Simulation summary

hydrogen interstitial close to the amorphous La2O3/amorphous SiO2 interface, 3.5 Å into the amorphous SiO2 from interface 2, bonded to 1 O at charge +1, bonded to 1 Si at charge -1 by TASK (remark: one site in one model; a metastable level in HSE06; includes a wider rearrangement of the stack; the same calculation in HSE06 missed its lab check) -> +1/0 trap level above the valence band edge of amorphous La2O3 4.19 eV